Simulation summary

Formula	Symmetry	Case	Theory	Remark	¹⁴N A-tensor eigenvalue of smallest magnitude [MHz]	Intermediate-magnitude principal value of the ¹⁴N hyperfine tensor [MHz]	Largest-magnitude principal value of the ¹⁴N hyperfine tensor [MHz]	Part of the ¹⁴N hyperfine constant a_iso due to core-electron spin polarization [MHz]
hexagonal boron nitride	-	O–Mg complex (O_N–Mg_B), at the measured lattice, charge -1, spin 1/2, about Cs symmetry, nucleus: N with 3 B at 1.45 to 1.50 Å, 4.05 Å from the atom with the most spin, mean of 2 alike	hybrid DFT (HSE06)	-	1.02	1.04	1.57	-0.04
aluminum nitride	-	vacancy–Hf complex (V_N–Hf_Al), charge 0, spin 1, about Cs symmetry, nucleus: N with 4 Al at 1.90 to 1.93 Å and 1 Hf at 2.90 Å, 2.9 Å from the atom with the most spin	hybrid DFT (HSE06)	-	9.56	9.91	13.0	-1.04
beta-Si3N4	P63/m	interstitial Rh, charge -2, spin 1/2, about C3h symmetry, nucleus: N with 3 Si at 1.73 to 1.74 Å, 5.43 Å from the atom with the most spin, mean of 6 alike	hybrid DFT (HSE06)	this charge is never the stable one	1.49	1.51	1.73	-0.01
o-hafnium oxide	Pca2₁	N–F complex (N_O–F_O), charge -1, spin 1/2, on the O site with 3 Hf at a mean 2.10 Å and the O site with 4 Hf at a mean 2.18 Å, about C1 symmetry, nucleus: N with 4 Hf at 2.09 to 2.20 Å, part of the defect, 4.64 Å from the atom with the most spin	hybrid DFT (HSE06)	this charge is never the stable one; the electron may be partly the host's own	0.04	-0.05	-0.07	0.01
gallium nitride	-	W replacing Ga, charge +2, spin 1/2, about Cs symmetry, nucleus: N with 1 W at 1.94 Å and 3 Ga at 2.03 Å, 1.94 Å from the atom with the most spin	hybrid DFT (HSE06)	-	2.62	-5.17	-5.67	-1.19